PBEsol+U gives Li substituting for Al in RuAl2 in Fddd (1 in 16) a theoretical gap between filled and empty levels of 0.000 eV.

r2SCAN gives Cr2MoCo5 in Cmmm, orthorhombic an elastic Debye temperature of 567.2 K.

r2SCAN predicts that a Nb_Ga center in rock salt gallium nitride in Fm-3m, cubic (1 in 27) (remark: doubtful: the moment doesn't fit the electron count, so bands are partly filled on this k-mesh) has a net spin moment of the cell of 0.667 μB and a largest spin moment on one atom of 0.500 μB.

r2SCAN predicts that a P_N center (site 2 of 4) in Zr7C3N4 in Cm, monoclinic (1 in 12) has a density of states within about 0.4 eV of the Fermi level of 0.242 states/eV per atom.